3C polytype of SiC (F-43m) with manganese substituting for 3.12% of the carbon at a dopant density of 1.5×10²¹ cm⁻³, periodic array of neutral dopants, at the undoped r2SCAN lattice, site symmetry m, no spin-orbit coupling; DFT-r2SCAN (remark: not checked against measurements; another form is close in energy, and other methods may prefer it; the valence band edge is ill-defined); theoretical mean energy of the second-lowest minority-spin impurity band in the gap (above the valence band edge): 1.05 eV; theoretical bottom of the second-lowest minority-spin impurity band in the gap (above the valence band edge): 0.90 eV; theoretical top of the second-lowest minority-spin impurity band in the gap (above the valence band edge): 1.10 eV; filling of the second-lowest minority-spin impurity band in the gap: 100 %; share on Mn of the second-lowest minority-spin impurity band in the gap: 62 %; share on Mn's neighbors of the second-lowest minority-spin impurity band in the gap: 12 %